compound  symmetry  case  method  remark  result
BaCaNb₂O₆  P4/mmm  -  SCAN  doubtful  mean density of states in a window of roughly ±0.2 eV centred on E_F 0.248 states/eV per atom
TaWRh₃Cu  R3m  using the TaWCo₃Cu cell parameters  LDA  -  mean density of states in a window of roughly ±0.2 eV centred on E_F 0.870 states/eV per atom
FeCoPtNi  Pmmm  (010) in-plane biaxial strain of +1.2%  GGA-PBEsol  -  mean density of states in a window of roughly ±0.2 eV centred on E_F 0.736 states/eV per atom; average band velocity magnitude at E_F 3.613 10⁵ m/s; spin polarisation of the electronic states near the Fermi level -41.57 %; maximum atom-resolved spin moment 2.856 μB; strain energy 2.882 meV per atom; average in-plane stress (tensile positive) 3.154 GPa
V₃S₄Se₂  P-3m1  -  GGA-PBE  -  mean density of states in a window of roughly ±0.2 eV centred on E_F 0.552 states/eV per atom; spin polarisation of the electronic states near the Fermi level -0.51 %; maximum atom-resolved spin moment 0.739 μB
FeCoB₂  Pmc2₁  -  LDA  -  mean density of states in a window of roughly ±0.2 eV centred on E_F 0.671 states/eV per atom; spin polarisation of the electronic states near the Fermi level -56.89 %; maximum atom-resolved spin moment 0.782 μB
SnPb₃CGe₃  Cm  -  LDA  doubtful  mean density of states in a window of roughly ±0.2 eV centred on E_F 0.152 states/eV per atom
CoPt3Ge2Si2  Pm  -  GGA-PBEsol  -  mean density of states in a window of roughly ±0.2 eV centred on E_F 0.292 states/eV per atom
Cs3Rb  Fm-3m  -  GGA-PBEsol  -  mean density of states in a window of roughly ±0.2 eV centred on E_F 1.072 states/eV per atom; average band velocity magnitude at E_F 4.472 10⁵ m/s